DFT results

crystal  case  functional  remark  result
van der Waals stack of 4 WSe2 monolayers in the sequence AbA–BaB–AbA–BaB  stacking order: bottom → top, anions: uppercase  r²SCAN+rVV10  not checked against measurements  VBM at Γ relative to the vacuum level above -5.085 eV; layer-projected weight of the valence band maximum (VBM) on layer 1 from the bottom 10 %; layer-projected weight of the valence band maximum (VBM) on layer 2 from the bottom 40 %; layer-projected weight of the valence band maximum (VBM) on layer 3 from the bottom 40 %; layer-projected weight of the valence band maximum (VBM) on layer 4 from the bottom 10 %; CBM at 0.53 of Γ→K vs. vacuum (top surface) -3.833 eV
a 5-layer stack of BN in Ab Bc Ab Ca Ab stacking  sites lettered from the bottom, anions in capitals  r²SCAN+rVV10  not checked against measurements  VBM relative to the vacuum level above (at 0.95 of the way from Γ to K) -6.019 eV; layer-projected weight of the valence band maximum (VBM) on layer 1 from the bottom 0.00 %; layer-projected weight of the valence band maximum (VBM) on layer 2 from the bottom 0.00 %; layer-projected weight of the valence band maximum (VBM) on layer 3 from the bottom 7 %; layer-projected weight of the valence band maximum (VBM) on layer 4 from the bottom 79 %; layer-projected weight of the valence band maximum (VBM) on layer 5 from the bottom 14 %
5-layer stack of MoS2 in AbA BaB CbC BaB AbA stacking  stacking order: bottom → top, anions: uppercase  HSE06 on r²SCAN+rVV10 geometries  not checked against measurements  VBM at Γ relative to the vacuum level above -5.775 eV; layer-projected weight of the valence band maximum (VBM) on layer 1 from the bottom 6 %; layer-projected weight of the valence band maximum (VBM) on layer 2 from the bottom 26 %; layer-projected weight of the valence band maximum (VBM) on layer 3 from the bottom 36 %; layer-projected weight of the valence band maximum (VBM) on layer 4 from the bottom 26 %; layer-projected weight of the valence band maximum (VBM) on layer 5 from the bottom 6 %
parallel-stacked bilayer WS2 in AbA BcB registry  under -4% biaxial strain, stacking listed bottom to top, anions in uppercase  LDA  not checked against measurements  VBM relative to the vacuum level above -5.802 eV; conduction band minimum relative to the top vacuum level -4.330 eV